First-principles data

Task: estimate the r2SCAN meta-GGA result for Y2ScInN4 in Cmmm, orthorhombic (2.5 GPa).
Answer: lattice constant a 6.671 Å, lattice constant b 9.483 Å, lattice constant c 3.358 Å, density 6.154 g/cm³, mean distance to the nearest neighbour 2.326 Å and shortest distance from Y to its first shell of neighbours 2.369 Å

Q: What does r2SCAN meta-GGA give for RbH in P63/mmc, hexagonal (remark: without LO-TO splitting)?
A: The highest zone-center phonon frequency is 785 cm-1.

Task: estimate the HSE12s result for TiNbAl2 in Pmn21, orthorhombic.
Answer: bulk modulus 144 GPa

Q: What does DFT (PBEsol) give for Mn3NiAs in P-4m2, tetragonal (remark: doubtful)?
A: The formation energy is 0.5 eV/atom.